Calculated properties

According to PBEsol on HSE06 geometries, Mg on Al's site next to Mg on Al's site in wurtzite AlN in P63mc (charge 0, spin 1, about Cs symmetry, nucleus: Al with 4 N at 1.87 to 1.91 Å, 4.43 Å from the atom with the most spin, mean of 2 alike) (remark: the isotropic part lacks core polarization) has a ²⁷Al isotropic hyperfine coupling constant of -7.41 MHz and a ²⁷Al anisotropic hyperfine constant b (A∥ = a + 2b) of 0.35 MHz. According to r²SCAN ΔSCF, an O atom (neighbours Ga at 1.84 Å (which has 4 O), Ga at 1.98 Å (5 O), In at 2.14 Å (6 O); 2.47 Å from the defect) at interstitial H (charge -1; as H on metal; nearest metals Ga at 1.8 Å, In at 1.9 Å, Zn at 3.0 Å, In at 3.4 Å and In at 3.4 Å) in amorphous InGaZnO_x (In/Ga/Zn molar ratio 3/1/1) (remark: not checked against measurements; a learned potential made the glass; usually not the lowest form at this charge; without the cell's charged background, about 0.2 eV higher per unit of positive charge) has an O 1s XPS binding energy shift vs. the mean over O atoms in the defect-free film of -0.09 eV. At the PBEsol + non-self-consistent spin-orbit coupling on rescaled r²SCAN geometries level, a free-standing 1.05 nm diameter [110] nanowire of Al2 Pt1 in Fm-3m (wire stoichiometry Al14Pt7, 21 atoms in the 1D unit cell, temperature 300 K, axial current flow) (remark: not checked against measurements; partly reconstructed from the ideal cut) shows a ballistic conductance for a Fermi level shift of -0.2 eV of 6.16 G₀, a ballistic conductance for a Fermi level shift of -0.1 eV of 6.00 G₀, a ballistic conductance for a Fermi level shift of +0.1 eV of 5.41 G₀ and a ballistic conductance for a Fermi level shift of +0.2 eV of 4.75 G₀. According to LAK on r²SCAN geometries, an O atom (bonded to 3 Ga; 3.17 Å from the defect) at an O vacancy holding two H (charge +2; as one H on metal and a hydroxyl; the missing O was bonded to 3 Ga; nearest metals Ga at 1.8 Å, Ga at 1.8 Å, Ga at 2.3 Å, Ga at 2.9 Å and Ga at 3.3 Å) in amorphous-phase Ga2O3 (remark: such values missed their lab check; a learned potential made the glass) has an electric quadrupole coupling constant C_Q of the O-17 nucleus of 5.34 MHz. According to DFT (r2SCAN), zinc in place of an tungsten atom in amorphous Ni55W45 (mean of the per-site values) (remark: this method missed its lab check; a learned potential made the glass; only 1 site gave a value; sites were chosen for an easy hop of the host's atom) has a vacancy-mechanism activation energy referenced to W self-diffusion, ΔEm − Eb with Eb positive for attraction of -0.87 eV. At the DFT (r2SCAN) level, polar orthorhombic (Pca21) HfO2 with Lu on 6.25% of the cation sites and compensating vacancies on 1.56% of the O sites ((001) film at -2% biaxial strain, one quasi-random Hf30Lu2O63 cell, uniform polarization reversal with oxygen crossing the cation planes, through Pbcm) (remark: the same calculation in r2SCAN+rVV10 missed its lab check; real films switch at far lower fields) shows a forward intrinsic coercive field (maximum-slope estimate from the switching path) of 21.4 MV/cm and an intrinsic coercive field from max. dE/dP along the path, backward switching of 21.3 MV/cm. At the ωB97M-V/SMD//B3LYP-D4 with 12 explicit outer waters level, the formation of neutral [Pb(C5H7O2)(OH)] from [Pb(C5H7O2)(H2O)3]⁺ in aqueous solution with release of H⁺ and 2 H2O (ligand, in any protonation state: acetylacetonate) (remark: this method missed its lab check; the method's mean absolute error on like measurements is 1.6 log units) shows a dissociation constant (pKa, 25 °C) of 9.2 and a standard reaction Gibbs energy at 25 °C of 52.4 kJ mol⁻¹. According to optB88-vdW//rev-vdW-DF2, NbBr5* on Si-terminated NbSi2(10-12) precovered by CH3* at 6.5 nm⁻² (1.53 nm² surface supercell) (remark: the same calculation in rev-vdW-DF2 missed its lab check on clean surfaces; the surface itself rearranges; includes a transfer of charge that depends on the cell, and is probably overstated; it may split as it lands; an adsorbed state may be short-lived; may include a further rebuilding of the surface; it binds differently on the clean surface) has a change in adsorption energy relative to the clean surface (positive = weaker binding) of 1.48 eV. According to r²SCAN with HSE06 band edges, palladium in an interstitial position (Pd_i) in ordered Hf0.5Zr0.5O2 in P21 (ordered phase of the alloy) (remark: a lower state may be missing; such peaks were too low in GaN) has an emission maximum assuming radiative electron capture by a center of charge +1 of 1.60 eV. At the ωB97M-V/SMD//B3LYP-D4 with 12 explicit outer waters level, [Au(C2H4NO2)(OH)]⁻ in aqueous solution (linear, singlet, ligand bound by 1 amine N; ligand, in any protonation state: glycinate) shows a summed IAO partial charge of the outer waters of -0.48 e. According to optB86b-vdW on r²SCAN geometries, dissolved Re in Si1 Ti1 in Pnma (element-rich limits at μi = μi(pure element) or where a vacancy formation energy reaches zero, other compounds neglected) (remark: not checked against measurements) has an equilibrium interstitial diffusion activation energy Q in the Ti-rich limit, measured from its lowest-energy site of 5.15 eV and an equilibrium interstitial diffusion activation energy Q in the Si-rich limit, measured from its lowest-energy site of 5.74 eV. At the r²SCAN ΔSCF level, the nearest metal to an H on metal at an O vacancy holding two H (charge +2) in amorphous oxide of In and Ga in the atomic ratio 3:1 (remark: not checked against measurements; a learned potential made the glass; some sites include a lasting rearrangement of the glass) shows a 1-standard-deviation spread of the Ga 2p XPS chemical shift over the 5 sites at which that atom is gallium of 0.27 eV. At the LAK on r²SCAN geometries level, an In atom (bonded to 5 O; 2.83 Å from the defect) at interstitial H (charge +1; as a hydroxyl; nearest metals Zn at 2.4 Å, In at 2.6 Å, Zn at 2.7 Å, In at 2.7 Å and In at 2.8 Å) in amorphous oxide of In and Zn in the atomic ratio 5:1 (remark: such values missed their lab check, which had only other elements; a learned potential made the glass) shows a C_Q(¹¹⁵In) of 295 MHz. According to ωB97M-V/SMD//B3LYP-D4, H3PO4-mediated Si–N bond scission by water at the SiF2-NH unit of the SiF2NH(SiH2NH)2 ring (silicon nitride cluster model, aqueous phase) (microsolvated by 3 extra waters, 1 mol/L etchant, associative route) (remark: this method missed its lab check) has a G(reactant complex) − G(separated reactants) at 25 °C of 33.4 kJ mol⁻¹, a Gibbs free energy of the first intermediate (adduct) relative to the separated reactants at 25 °C of 31.6 kJ mol⁻¹, a Gibbs free energy change from the isolated reactants to the second transition state (hydrogen transfer) at 25 °C of 34.3 kJ mol⁻¹, a Gibbs energy ΔG of the 2nd intermediate (addition complex) relative to the infinitely separated reactants at 25 °C of 8.0 kJ mol⁻¹, a TS3 free energy referenced to the free reactants (Si-O bond making, 25 °C) of 38.2 kJ mol⁻¹ and a Gibbs free energy of the third intermediate (adduct) relative to the separated reactants at 25 °C of 6.6 kJ mol⁻¹. According to LAK on r²SCAN geometries, a Zn atom (bonded to 4 O; 2.43 Å from the defect) at an O vacancy with one H 2.3 Å away (charge -1; as H on metal; the missing O was bonded to 1 In and 3 Zn; the metals nearest to the vacant site are In at 1.5 Å, Zn at 1.7 Å, Zn at 1.9 Å, Zn at 2.4 Å and Zn at 3.4 Å) in amorphous oxide of In and Zn in the atomic ratio 1:1 (remark: such values missed their lab check; a learned potential made the glass; it may ionize in a larger cell; metals trap two of the electrons, and in HSE06 such forms are almost never as stable as charge +1) has a ⁶⁷Zn quadrupolar coupling constant C_Q of 17.7 MHz. According to G0W0@ωB97X-D3(BJ)//ωB97X-D3(BJ), gaseous Ga(acac)2 (name: bis(acetylacetonato)gallium) (remark: not checked against measurements) has a negative of the energy of occupied level 25 relative to vacuum, counted from the highest, degenerate levels grouped of 15.3 eV, a negative of the energy of occupied level 26 relative to vacuum, counted from the highest, degenerate levels grouped of 15.6 eV, a negative of the energy of occupied level 27 relative to vacuum, counted from the highest, degenerate levels grouped of 15.7 eV, a negative of the energy of occupied level 28 relative to vacuum, counted from the highest, degenerate levels grouped of 16.1 eV, a negative of the energy of occupied level 29 relative to vacuum, counted from the highest, degenerate levels grouped of 16.9 eV and a negative of the energy of occupied level 30 relative to vacuum, counted from the highest, degenerate levels grouped of 17.1 eV. At the HSE06 on r²SCAN geometries level, the 4H polytype of SiC (P6₃mc) with manganese substituted for 2.78% of its silicon atoms (1.3×10²¹ dopants per cm³) (neutral impurity under periodic boundary conditions, cubic-like (k) site surrounded by 4 C, site-symmetry group 3m, cell held at the undoped r2SCAN lattice, without spin-orbit coupling) (remark: not checked against measurements; another form is close in energy, and other methods may prefer it) shows a change in energy on doping of the lowest minority-spin level arising from the splitting of the conduction band edge of -0.125 eV, a spectral weight of the lowest minority-spin CBM-derived level of 61 %, a shift due to doping of the second-lowest minority-spin level arising from the splitting of the conduction band minimum (CBM) of 0.109 eV and a host CBM character of the second-lowest CBM-derived minority-spin level of 30 %. According to binary-encounter-Bethe (BEB) theory on Hartree-Fock orbitals with an ωB97M-V threshold, gaseous GeClI (name: chloroiodogermylene) (remark: this method missed its lab check) has a maximum total EI cross section of 12.0 Å². At the hybrid DFT (HSE06) level, Al-site Ga near the a-Al2O3/a-In3GaZn2O8 interface (layer: amorphous Al2O3, distance from interface 1: 0.5 Å, bonded atoms: 4 O) (remark: one site in one model) shows a net magnetic moment (spin only) in charge state 0 of 0.00 Bohr magnetons, a shortest bond length of the Ga atom, to O, charge state 0 of 1.813 Å and a partial charge of the gallium atom from intrinsic atomic orbitals, charge state 0 of 1.14 e. According to a mean-field microkinetic model on r²SCAN+rVV10//rev-vdW-DF2 (worse than guessing on published processes), thermal ALD of Ir on Ir(211) using Ir(hfac)(CO)2 followed by N2H4 (doses: 10 Pa for 2 s then 100 Pa for 10 s, with 5 s purges, hfac: hexafluoroacetylacetonate) (remark: this model missed its lab check; every site acts as a step edge in the model; the precursor already loosens a ligand as it lands; the model has no sink for the precursor's carbon, so any that stays limits growth; no sign that the precursor is stable) has an atomic layer deposition window, upper temperature (scanned 50–400 °C) of 400 °C. At the DFT (r2SCAN) level, an additional Rh atom in organosilicate glass (SiCOH) containing one CH3 group for every three Si (net charge +2, mean of per-cell minimum-energy sites) (remark: the glass is a bond-switching model) shows a Bader charge on the Rh atom of 1.10 e and a total spin magnetic moment of 1 Bohr magnetons. According to optB88-vdW//rev-vdW-DF2, the reaction Ru(dmpd)2* → Ru(dmpd)* + dmpd* on Ru(10-15) precovered with 1.2 dmpd per nm² (1.69 nm² cell, dmpd: 2,4-dimethylpentadienyl) (remark: the same calculation in rev-vdW-DF2 missed its lab check on clean surfaces' barriers; a lower path may have been missed; the saddle is mainly another motion than the bond's breaking; DFT didn't follow the whole path) has an apparent activation barrier, referenced to the gas-phase reactant of -3.06 eV. At the transition-state theory with Eckart tunneling on PBE0-D3(BJ)//ωB97X-D3(BJ) level, the gas-phase reaction SiH2I2 + H2O2 → SiH2IOOH + HI (remark: the same calculation in ωB97M-V missed its lab check on rates; part of the path wasn't followed, so the barrier may be higher) shows a log₁₀ of the rate coefficient in cm³ molecule⁻¹ s⁻¹ at 100 °C in the high-pressure limit of -21.5, a log₁₀ of the rate coefficient in cm³ molecule⁻¹ s⁻¹ at 200 °C in the high-pressure limit of -19.9, a log₁₀ of the rate coefficient in cm³ molecule⁻¹ s⁻¹ at 300 °C in the high-pressure limit of -18.9 and a log₁₀ of the rate coefficient in cm³ molecule⁻¹ s⁻¹ at 400 °C in the high-pressure limit of -18.1. At the LAK + Landauer transport level, Mg in place of Ti at the (113) twin boundary in C54-phase TiSi2 (1.4 solute atoms per nm², with a the shortest axis and c the longest) (remark: the same calculation in r2SCAN missed its lab check on pure metals' clean boundaries; may not be converged) shows an added area-specific resistance vs. the undoped boundary of 0.37 fΩ m², an area-specific resistance of 2.03 fΩ m², a 1 − T̄ (T̄ = mean electron transmission probability) of 55.0 % and a G/A (Landauer) of 0.2717 ×10¹⁵ S/m².